First-principles data

| Compound | Space group | Method | Volume per atom [Å^3/atom] |
|---|---|---|---|
| tetragonal TaNiSr2O6 | I4/m | r²SCAN+U | 12.1 |
| tetragonal RhCsF4 | I4/mcm | r2SCAN | 16.5 |